{"formula": "B4SbAsP2", "sg": "Pm", "case": "superlattice period 2 + 2", "xc": "HSE06", "mean separation ⟨d⟩ between arsenic and its 4 closest neighbors [angstrom]": 2.096, "mean separation ⟨d⟩ between antimony and its 4 closest neighbors [angstrom]": 2.198}
{"formula": "Ga2PAs", "sg": "Cm", "xc": "r²SCAN", "mean separation ⟨d⟩ between arsenic and its 4 closest neighbors [angstrom]": 2.434}
{"formula": "Ga4P2SbAs", "sg": "Pm", "case": "superlattice period 2 + 2", "xc": "r²SCAN", "mean separation ⟨d⟩ between arsenic and its 4 closest neighbors [angstrom]": 2.454, "mean separation ⟨d⟩ between antimony and its 4 closest neighbors [angstrom]": 2.580}